| Crystal | Symmetry | Theory | Remark | Mixing energy relative to NbNBr and TaNBr in the P3m1 structure [meV/atom] |
|---|---|---|---|---|
| trigonal Br4N4NbTa3 | P3m1 | SCAN | doubtful: it includes the strain energy of another functional's geometry | 34.02 |